Calculated properties

| compound | symmetry | functional | remark | energy of mixing from Nb3ReSe8 and Sn3ReSe8 in the Cm structure [meV/atom] |
|---|---|---|---|---|
| Nb2SnReSe8 | Cm | DFT-LDA | doubtful: it includes the strain energy of another functional's geometry | 29.24 |